{"compound": "(101̄0) Cu1 Rh2 Sc4 Zn1 surface", "space_group": "R3̄m, No. 166", "system": "6.6 Å slab", "method": "SG4", "theoretical band gap [eV]": 0.0}
{"compound": "Cd1 Eu1 Sn1", "space_group": "P6₃mc, No. 186", "method": "BEEF-vdW", "remark": "doubtful", "DOS within ~0.4 eV of EF [states/eV per atom]": 1.627}
{"compound": "(112̄0) Cu1 Ni3 surface", "space_group": "R3̄m, No. 166", "system": "6.2 Å slab", "method": "PET-OMat-S (machine-learned potential)", "surface formation energy [J m⁻²]": 2.3}
{"compound": "Al5 As7 Ga2", "space_group": "Imm2, No. 44", "system": "neutral interstitial aluminum, 28-atom cell, μi = μi(pure element)", "method": "DFT-PBEsol", "formation energy [eV]": 2.7}
{"compound": "As1 La1 Pd1 Rh1 Sb1", "space_group": "P4/nmm, No. 129", "system": "neutral vacant rhodium site, 30-atom simulation cell", "method": "rev-vdW-DF2", "DOS within ~0.4 eV of EF [states/eV per atom]": 0.434}
{"compound": "C3 Hf8 N4", "space_group": "C2/m, No. 12", "system": "zirconium substitutional on hafnium (next to 1 C and 4 N), substituted fraction x = 1/16", "method": "PET-MAD-S 1.6 (machine-learned potential)", "substitution energy E_sub [eV]": -0.2}
{"compound": "Ag1 In2 Ni2", "system": "thin film exposing the (112̄0) face, roughly 9 Å in thickness, outermost Ag sites occupied by Au", "method": "DFT-r2SCAN", "remark": "doubtful", "DOS within ~0.2 eV of EF [states/eV per atom]": 0.574}
{"compound": "(001) Co1 Ge2 La1 surface", "space_group": "Cmcm, No. 63", "system": "12.6 Å slab", "method": "r²SCAN+rVV10", "DOS within ~0.2 eV of EF [states/eV per atom]": 0.713}
{"compound": "CoNi5Ga2", "space_group": "I4/mmm", "method": "SevenNet-l3i5 (machine-learned potential)", "incompressibility [GPa]": 190}
{"compound": "Ba4 Bi2 O1", "space_group": "P2₁/m, No. 11", "system": "neutral vacant bismuth site (8-fold site), 28-atom simulation cell", "method": "PBEsol0", "remark": "doubtful: the result may have an error that comes from the set-up or the analysis", "maximum local spin moment [μB]": 0.022}
{"compound": "manganese aluminum", "space_group": "Pm3̄m, No. 221", "system": "bismuth substitutional on manganese, substituted fraction x = 1/16", "method": "PBEsol+DMFT", "largest persistent d-electron local moment in the paramagnet [μB]": 2.872, "largest instantaneous d-electron local moment [μB]": 3.166}
{"compound": "Mg2 Y3", "space_group": "P4/mmm, No. 123", "method": "DFT (LDA)", "DOS within ~0.4 eV of EF [states/eV per atom]": 1.240}
{"compound": "Be1 S4 Zn3", "space_group": "P4̄3m, No. 215", "system": "neutral vacant sulfur site, 32-atom simulation cell", "method": "B1WC", "theoretical widest gap in the density of states around EF [eV]": 3.667, "theoretical E_gap (HOMO-LUMO) [eV]": 3.667}
{"compound": "(110) Rh1 Ti3 Zn2 surface", "space_group": "P4mm, No. 99", "system": "8.8 Å slab", "method": "DFT-PBEsol", "DOS within ~0.2 eV of EF [states/eV per atom]": 1.040}
{"compound": "ordered Ge₃.₅Si₁.₅C₂", "space_group": "Cm, No. 8", "method": "GFN1-xTB (tight binding)", "DOS within ~0.4 eV of EF [states/eV per atom]": 0.130}
{"compound": "zirconium germanate", "space_group": "P4/nbm, No. 125", "method": "DFT-PBEsol", "formation energy per atom [eV/atom]": -2.6}
{"compound": "Ag1 Cu4 Ge3 La2", "space_group": "P4̄m2, No. 115", "system": "zinc substitutional on germanium (4-fold site), substituted fraction x = 1/12", "method": "DFT (LDA)", "DOS within ~0.4 eV of EF [states/eV per atom]": 0.415}
{"compound": "(110) Cl4 Mg1 Tl2 surface", "space_group": "C2/m, No. 12", "system": "10.8 Å slab", "method": "DFT-HSE06", "surface formation energy [J m⁻²]": 0.1}
{"compound": "ordered W₀.₅Mo₀.₅Pt", "space_group": "P4/mmm, No. 123", "system": "neutral vacant platinum site, 32-atom cell, μi = μi(pure element)", "method": "SOGGA", "remark": "doubtful: it includes the strain energy of another functional's geometry", "formation energy [eV]": 3.5}
{"compound": "(112̄0) ordered Cd₀.₇₅Zn₀.₂₅S surface", "space_group": "R3m, No. 160", "system": "8.1 Å slab", "method": "HISS", "IP [eV]": 7.0}
{"compound": "NbMoAlC", "space_group": "P63mc", "method": "r²SCAN+SOC", "DOS within ~0.4 eV of EF [states/eV per atom]": 0.433}
{"compound": "Au1 Ge1 La2", "space_group": "P4/mmm, No. 123", "system": "neutral vacant germanium site, 32-atom cell, μi = μi(pure element)", "method": "optPBE-vdW", "remark": "doubtful: it includes the strain energy of another functional's geometry", "formation energy [eV]": 1.1}
{"compound": "ThFe2Si2", "space_group": "I4/mmm", "system": "neutral Fe-on-Th antisite, 25-atom cell", "method": "DFT-PBEsol", "DOS within ~0.4 eV of EF [states/eV per atom]": 0.834, "degree of spin polarisation around EF [%]": -6.31, "net spin magnetic moment per cell [μB]": 2.798, "maximum local spin moment [μB]": 2.920}
{"compound": "Hf5Si3", "space_group": "P63/mcm", "system": "Ru substituting for Si, 1 in 12", "method": "optPBE-vdW", "substitution energy E_sub [eV]": 1.3}
{"compound": "K2 Mg1 S4 Zr1", "space_group": "P2/m, No. 10", "method": "DFT-PBEsol", "incompressibility [GPa]": 50}
{"compound": "Hf2 Ni9 Pd1", "space_group": "P4/mmm, No. 123", "system": "neutral vacant palladium site, 48-atom simulation cell", "method": "r²SCAN+rVV10", "remark": "doubtful", "net spin magnetic moment per cell [μB]": 9.745}
{"compound": "BaSr2Zn", "space_group": "P4mm", "system": "neutral Ba-on-Sr antisite (12-fold site), 32-atom cell, from the pure elements", "method": "r²SCAN+SOC", "remark": "doubtful: it includes the strain energy of another functional's geometry", "formation energy [eV]": 0.1}
{"compound": "(112̄0) Bi1 Cs1 Ga1 H1 surface", "space_group": "P3m1, No. 156", "system": "13.6 Å slab", "method": "MGGAC", "theoretical minimum vertical band gap [eV]": 1.713}
{"compound": "(010) Cd1 Pb5 S6 surface", "space_group": "C2/m, No. 12", "system": "12.3 Å slab", "method": "DFT-HSE06", "electron affinity χ [eV]": 3.0}
{"compound": "PtPd9Bi2", "space_group": "P4/mmm", "method": "DFT-r2SCAN", "lattice parameter a [Å]": 4.038, "c [Å]": 12.10}
{"compound": "(100) Ag2 Au1 S4 V1 surface", "space_group": "I4̄2m, No. 121", "system": "8.3 Å slab", "method": "DFT-PBEsol", "IP [eV]": 5.7}
{"compound": "TiNbO4", "space_group": "Pmma", "method": "DFT-PBEsol", "remark": "doubtful", "incompressibility [GPa]": 121}